Compound, Space group, Case, Theory, Remark, Result
W2MoO9, Cmmm, -1.5% biaxial strain in the (010) plane, PBEsol, doubtful: the gap is so narrow that the bands may be inverted, reciprocal of the direction-averaged inverse hole effective mass 1.813 mₑ
trigonal CrMoS2Se2, "P3m1, trigonal", -2.4% biaxial strain in the (0001) plane, rev-vdW-DF2, -, reciprocal of the direction-averaged inverse hole effective mass 2.459 mₑ; energy relative to the unstrained structure 16.03 meV/atom; mean in-plane normal stress in the tension-positive convention -5.915 GPa
trigonal AlBN2, "P3m1, trigonal", at 16 GPa, PBE, -, reciprocal of the direction-averaged inverse hole effective mass 0.880 mₑ
orthorhombic ordered Ga0.75Al0.25P, "Pmm2, orthorhombic", -, PBE+D3(BJ), -, reciprocal of the direction-averaged inverse hole effective mass 0.245 mₑ
trigonal Ba3Hf2O9Ti, "P-3m1, trigonal", -, PBE, -, reciprocal of the direction-averaged inverse hole effective mass 1.168 mₑ
monoclinic Cl8Ge3, "P21/c, monoclinic", -, LDA, -, reciprocal of the direction-averaged inverse hole effective mass 1.446 mₑ
hexagonal C2SiTi, "P63mc, hexagonal", +3% biaxial strain in the (0001) plane, PBEsol, doubtful, reciprocal of the direction-averaged inverse hole effective mass 0.942 mₑ
monoclinic ordered InGa0.5Al0.5O3, "Cm, monoclinic", -, MS2, -, reciprocal of the direction-averaged inverse hole effective mass 2.052 mₑ
Li2BiNbO6, R-3, on the lattice of Li2TaNbO6, PBEsol, -, reciprocal of the direction-averaged inverse hole effective mass 1.995 mₑ
monoclinic ordered In0.75Al0.25N, "Pm, monoclinic", -, r2SCAN+D3(BJ), -, reciprocal of the direction-averaged inverse hole effective mass 0.288 mₑ
monoclinic In4N5Y, "C2/m, monoclinic", -, r2SCAN, -, reciprocal of the direction-averaged inverse hole effective mass 0.510 mₑ
monoclinic ordered CuIn0.5Ga0.5O2, "C2/m, monoclinic", at 7.5 GPa, LDA, doubtful, reciprocal of the direction-averaged inverse hole effective mass 1.415 mₑ
ordered W0.5Mo0.5SSe, -, "2D sheet, +0.75% biaxial strain in its plane", GFN1-xTB (tight binding), doubtful, reciprocal of the direction-averaged inverse hole effective mass 1.599 mₑ
orthorhombic ordered Sc0.625In0.375N, "Pmm2, orthorhombic", +0.8% uniaxial strain along [010], PBE, doubtful, reciprocal of the direction-averaged inverse hole effective mass 0.657 mₑ
tetragonal NbO5Ta, "I4mm, tetragonal", -, PBEsol, doubtful, reciprocal of the direction-averaged inverse hole effective mass 1.463 mₑ
Ga3AlN4, P3m1, -, GLLB-SC, -, reciprocal of the direction-averaged inverse hole effective mass 0.542 mₑ